Calculated properties

Fe9Al2Ga (space group No. 12), C2/m order
functional: r²SCAN
density of electronic states g(E) within roughly 0.4 eV on either side of the Fermi level: 0.757 states/eV per atom
electron spin polarization in an energy window around EF: -52.56 %
max. atomic spin moment ms: 2.504 Bohr magnetons

HfSnPt2S8 (space group No. 10), +2% biaxial strain in the (001) plane, other dimensions held
functional: r²SCAN+rVV10
density of electronic states g(E) within roughly 0.4 eV on either side of the Fermi level: 0.201 states/eV per atom
strain energy per atom: 10.61 meV/atom
average of the two in-plane principal stresses (tension taken as positive): 3.880 GPa

Pt2CoPdNi4Si4 (space group Amm2), +1% biaxial strain in the (001) plane
functional: GGA-PBEsol
density of electronic states g(E) within roughly 0.4 eV on either side of the Fermi level: 0.377 states/eV per atom
strain energy per atom: 2.456 meV/atom
average of the two in-plane principal stresses (tension taken as positive): 3.157 GPa

BiNi8CuSn2 (space group P3m1)
functional: SCAN+rVV10
density of electronic states g(E) within roughly 0.4 eV on either side of the Fermi level: 0.730 states/eV per atom

Zr2VCo2Cu (space group P21/m)
functional: LDA
density of electronic states g(E) within roughly 0.4 eV on either side of the Fermi level: 1.139 states/eV per atom

MnCo3Ga2 (space group No. 164)
functional: TPSS
density of electronic states g(E) within roughly 0.4 eV on either side of the Fermi level: 0.615 states/eV per atom
electron spin polarization in an energy window around EF: 36.08 %
max. atomic spin moment ms: 2.950 Bohr magnetons

Fe12GaGe3 (space group No. 44), spins ferromagnetic
functional: SOGGA
density of electronic states g(E) within roughly 0.4 eV on either side of the Fermi level: 0.816 states/eV per atom
electron spin polarization in an energy window around EF: -18.27 %
max. atomic spin moment ms: 2.106 Bohr magnetons

ordered FeMn2In0.75Ga0.25 (space group No. 221)
functional: r²SCAN-L
density of electronic states g(E) within roughly 0.4 eV on either side of the Fermi level: 0.794 states/eV per atom
electron spin polarization in an energy window around EF: 11.42 %
max. atomic spin moment ms: 3.049 Bohr magnetons

TaNb5C6 (space group No. 155)
functional: GGA-PBEsol
density of electronic states g(E) within roughly 0.4 eV on either side of the Fermi level: 0.424 states/eV per atom

ordered Y2HfAs2.5P0.5 (space group No. 8)
functional: r²SCAN
density of electronic states g(E) within roughly 0.4 eV on either side of the Fermi level: 0.265 states/eV per atom

NpNi2 (space group R-3m), +1.5% uniaxial strain along [0001]
functional: GGA-PBEsol
density of electronic states g(E) within roughly 0.4 eV on either side of the Fermi level: 1.944 states/eV per atom

EuHg2 (space group No. 191)
functional: N12
density of electronic states g(E) within roughly 0.4 eV on either side of the Fermi level: 1.495 states/eV per atom
electron spin polarization in an energy window around EF: 63.66 %
max. atomic spin moment ms: 6.660 Bohr magnetons

Ti6O (space group No. 163)
functional: TM
density of electronic states g(E) within roughly 0.4 eV on either side of the Fermi level: 0.807 states/eV per atom

VSb3Se8 (space group R-3m)
functional: r²SCAN+rVV10
density of electronic states g(E) within roughly 0.4 eV on either side of the Fermi level: 0.310 states/eV per atom
electron spin polarization in an energy window around EF: 12.14 %
max. atomic spin moment ms: 1.820 Bohr magnetons

TaW4MoC6 (space group No. 156)
functional: GGA-PBEsol
density of electronic states g(E) within roughly 0.4 eV on either side of the Fermi level: 0.428 states/eV per atom

Al2B5N4P3 (space group No. 160), on the lattice of Al2B5N4As3
functional: rev-vdW-DF2
density of electronic states g(E) within roughly 0.4 eV on either side of the Fermi level: 0.124 states/eV per atom

Zr2Nb2Ta4SiGe3 (space group I4mm), +1.6% uniaxial strain along [001], other dimensions held
functional: r²SCAN
density of electronic states g(E) within roughly 0.4 eV on either side of the Fermi level: 0.397 states/eV per atom
strain energy per atom: 4.790 meV/atom
stress along the uniaxial loading direction (positive for tension): 5.434 GPa

YSn3 (space group No. 123), on the lattice of NpSn3
functional: MS1
density of electronic states g(E) within roughly 0.4 eV on either side of the Fermi level: 0.453 states/eV per atom

NbMn8Co3 (space group No. 156)
functional: N12
density of electronic states g(E) within roughly 0.4 eV on either side of the Fermi level: 1.416 states/eV per atom
electron spin polarization in an energy window around EF: 4.83 %
max. atomic spin moment ms: 1.151 Bohr magnetons

HfTa2SnSe8 (space group No. 10)
functional: GGA-PBEsol
density of electronic states g(E) within roughly 0.4 eV on either side of the Fermi level: 0.255 states/eV per atom

Y2Cu4As5 (space group No. 139), -0.8% uniaxial strain along [110]
functional: GGA-PBEsol
density of electronic states g(E) within roughly 0.4 eV on either side of the Fermi level: 0.303 states/eV per atom
strain energy per atom: 0.468 meV/atom
stress along the uniaxial loading direction (positive for tension): -1.049 GPa

B6N3As2Sb (space group No. 8)
functional: r²SCAN
density of electronic states g(E) within roughly 0.4 eV on either side of the Fermi level: 0.065 states/eV per atom

Ru5NiSi6 (space group C2/m), -1% uniaxial strain along [010]
functional: GGA-PBEsol
density of electronic states g(E) within roughly 0.4 eV on either side of the Fermi level: 0.434 states/eV per atom
strain energy per atom: 0.882 meV/atom
stress along the uniaxial loading direction (positive for tension): -2.123 GPa

TaNb5C3Te6 (space group No. 8)
functional: optB86b-vdW
density of electronic states g(E) within roughly 0.4 eV on either side of the Fermi level: 0.347 states/eV per atom

VSn2TaTe7Se (space group No. 6), at 2 GPa
functional: r²SCAN-L
density of electronic states g(E) within roughly 0.4 eV on either side of the Fermi level: 0.514 states/eV per atom

ordered Ba0.5Sr1.5Cd2Bi2S (space group No. 38), at 3 GPa
functional: optPBE-vdW
remark: doubtful
density of electronic states g(E) within roughly 0.4 eV on either side of the Fermi level: 0.349 states/eV per atom

W3MoSi8 (space group Cmmm)
functional: rev-vdW-DF2
density of electronic states g(E) within roughly 0.4 eV on either side of the Fermi level: 0.129 states/eV per atom

Sr3Ta2ZrO9 (space group P-3m1)
functional: revTPSS
density of electronic states g(E) within roughly 0.4 eV on either side of the Fermi level: 0.208 states/eV per atom

FePtCu (space group No. 44), spins up-up-down
functional: r²SCAN
density of electronic states g(E) within roughly 0.4 eV on either side of the Fermi level: 0.644 states/eV per atom
electron spin polarization in an energy window around EF: -10.81 %
max. atomic spin moment ms: 3.233 Bohr magnetons
total energy with respect to the ferromagnetically initialised state: 180.1 meV per Fe atom

Nb3Ru5Co4 (space group No. 47)
functional: LDA
density of electronic states g(E) within roughly 0.4 eV on either side of the Fermi level: 1.092 states/eV per atom

TiNbSnS6 (space group No. 163)
functional: HSE06+D3(BJ)
remark: doubtful: the average over energy may be far from the value at the Fermi level itself, and can even change the other way
density of electronic states g(E) within roughly 0.4 eV on either side of the Fermi level: 0.172 states/eV per atom

CsNpCuS3 (space group Cmcm), +2% uniaxial strain along [010]
functional: GGA-PBEsol
density of electronic states g(E) within roughly 0.4 eV on either side of the Fermi level: 0.996 states/eV per atom
electron spin polarization in an energy window around EF: 99.99 %
max. atomic spin moment ms: 2.921 Bohr magnetons
strain energy per atom: 1.214 meV/atom
stress along the uniaxial loading direction (positive for tension): 0.810 GPa